the transition state of the gas-phase oxidative addition WCp2 + H2S → WHCp2(SH) (triplet path) was studied in ωB97X-D3(BJ), where its bond-breaking S···H distance equals 1.81 Å, its Mayer bond index of the breaking S···H bond equals 0.33, its W-S distance (forming bond) equals 3.26 Å, its W–S Mayer bond order (forming bond) equals 0.29, its W-H distance (forming bond) equals 1.79 Å and its W–H Mayer bond order (forming bond) equals 0.59.